First-principles data

Within OFR2, a substitutional Pb impurity at the Hf site (Pb_Hf) in Hf₂Si (space group I4/mcm) (1 out of 16) (remark: doubtful: it includes the strain energy of another functional's geometry) is found to have a ΔE_sub of 2.39 eV. The (010) surface plane of HgCu₂GeS₃Se (space group Cm) (thickness t = 7.8 Å) was studied in HSE06, where its EA equals 4.34 eV. Within r2SCAN, the (100) surface plane of ordered Mg₀.₅Zn₀.₅Te (space group Pna2₁) (thickness t = 11.4 Å) is found to have a specific surface energy of 0.32 J m⁻². Within HSE06+D3(BJ), neutral In on the S site (In_S) (site 2 of 4) in ordered In₀.₂₅Ga₀.₇₅S (space group R3m) (supercell of 32 atoms) is found to have a calculated electronic gap between occupied and empty levels of 0.000 eV. The (100) surface of RuRh2Pt (space group I4/mmm) (7.6 Å film) was studied in optB86b-vdW (remark: doubtful: it includes the strain energy of another functional's geometry), where its specific surface energy equals 2.96 J m⁻². The (001) surface plane of TaBa₂O₄ (space group I4/mmm) (thickness t = 6.6 Å) was studied in r2SCAN, where its average nearest-neighbor distance equals 2.251 Å, its geometric slab thickness excluding atomic radii equals 4.103 Å and its shortest interatomic distance d_min equals 1.964 Å. The (010) surface plane of ordered Sc₂S₂.₅Se₀.₅ (space group C2/m) (thickness t = 7.4 Å) was studied in N12-SX, where its calculated Eg^dir equals 2.466 eV. The (100) surface of BaGa (space group I4/mmm) (3.7 Å film) was studied in r2SCAN, where its density of states within about 0.2 eV of the Fermi energy equals 1.212 states/eV per atom. Within TM, a neutral Nb-on-Zr antisite (next to 6 N) in Zr4NbCN4 (space group R-3m) (30-atom cell, from the pure elements) (remark: doubtful: it includes the strain energy of another functional's geometry) is found to have a formation enthalpy of 1.42 eV. Within PBEsol, Be₈S₇O (space group Imm2) is found to have a hole conductivity effective mass (directional harmonic mean) of 0.725 m_0, a highest Gamma-point phonon wavenumber of the calculated cell of 695.4 cm^-1, a median optical transition energy of 7.340 eV and a mixing energy relative to BeO and BeS in the P42/mnm structure of 96.06 meV/atom. The (010) surface plane of Co₂Fe₃Mn (space group Cmmm) (thickness t = 17.9 Å) was studied in vdW-DF-cx, where its net spin moment equals 2.11 Bohr magnetons per atom. The (100) surface of CsSrCl3 (space group P4/mbm) (3.9 Å film) was studied in HSE06, where its calculated band gap equals 5.40 eV.